Simulation summary

We ran GFN1-xTB (tight binding) on GeSi₇ [Cm, No. 8] and found that its volume is 22.3 Å³ per atom.